Calculated properties

Ti segregated to the Σ3 (111)[1-10] symmetric tilt GB in body-centred cubic Mo, on Mo sites, solute coverage 1.45 atoms/nm² | DFT (r2SCAN) (remark: the solute's site lies off the boundary plane) | minimum Ti-Mo internuclear distance: 2.69 Å | Q<sub>Bader</sub> of solute Ti: 1.21 e | extra boundary-normal displacement of the grains compared with the clean boundary (positive = expansion): -0.01 Å